Computed values

Calculations on Ge3C5 (P-43m) with HSEsol yield a calculated lowest direct band-gap energy E$_{dir}$ of 2.421 eV.
Calculations on tetragonal ordered Na$_{0.8}$Li$_{0.2}$F (I4/mmm) (biaxially strained by +2% in the (001) plane) with HSEsol yield a calculated lowest direct band-gap energy E$_{dir}$ of 7.929 eV.
With HSEsol, we obtain for monoclinic Zr$_2$GeSiO$_8$ (C2/m) a calculated lowest direct band-gap energy E$_{dir}$ of 2.882 eV.
Calculations on a sheet of BiSnSbTe$_4$ with HSEsol yield a calculated lowest direct band-gap energy E$_{dir}$ of 1.048 eV.
Calculations on trigonal TiSbI (P3m1) (under 1 GPa) with r2SCAN+rVV10 yield a calculated lowest direct band-gap energy E$_{dir}$ of 0.436 eV.
Calculations on orthorhombic CuAgO (Cmme) with GW (G0W0 from LDA) (remark: doubtful: the step to a band edge, which was taken from another method's bands, may not hold here) yield a calculated lowest direct band-gap energy E$_{dir}$ of 0.972 eV.
Calculations on wurtzite AlP (P63mc) (+2.25% shear strain between [11-20] and [0001]) with GW (G0W0 from LDA) yield a calculated lowest direct band-gap energy E$_{dir}$ of 3.194 eV. When unstrained AlP (F-43m) is measured, the smallest direct gap is 3.62 eV.
With GW (G0W0 from LDA), we obtain for trigonal Bi$_2$Mg$_2$Ba (P$\bar{3}$m1) (uniaxial strain ε = -1.2% along [0001]) a calculated lowest direct band-gap energy E$_{dir}$ of 1.191 eV.
Calculations on tetragonal HfSnSr$_2$O$_6$ (P4/mmm) with PW91 yield a calculated lowest direct band-gap energy E$_{dir}$ of 2.409 eV.
Calculations on monoclinic Y$_2$GeSiO$_7$ (Cm) with HSEsol yield a calculated lowest direct band-gap energy E$_{dir}$ of 6.196 eV.
With PBE0@PBE, we obtain for ZnO (F-43m) a calculated lowest direct band-gap energy E$_{dir}$ of 3.072 eV. In the lab, it shows a band gap of 3.27 eV (zinc blende).
With PBE+U, we obtain for tetragonal SnO$_2$ (tin dioxide) (P4$_2$/nmc) a calculated lowest direct band-gap energy E$_{dir}$ of 0.785 eV. As measured, SnO2 (P42/mnm) has a band gap of 3.5 eV (n-type electrode).
With GW (G0W0 from PBE), we obtain for cubic strontium titanate (Pm$\bar{3}$m) (uniaxial strain ε = +0.8% along [111]) a calculated lowest direct band-gap energy E$_{dir}$ of 3.645 eV. Experimentally, unstrained SrTiO3 (cubic perovskite, Pm-3m) has a smallest direct gap of 3.75 eV.
With PBE0, we obtain for tetragonal LiAlI$_4$ (lithium tetraiodoaluminate) (P$\bar{4}$m2) a calculated lowest direct band-gap energy E$_{dir}$ of 1.404 eV.
With DFT-PBEsol, we obtain for hexagonal FeNaN (P6$_3$mc) (biaxially strained by -1% in the (10$\bar{1}$0) plane) a calculated lowest direct band-gap energy E$_{dir}$ of 0.594 eV.
With DFT-PBEsol, we obtain for monoclinic SnSrO$_2$ (P2$_1$/m) ([001]–[010] shear strain: +1.5%) a calculated lowest direct band-gap energy E$_{dir}$ of 1.884 eV.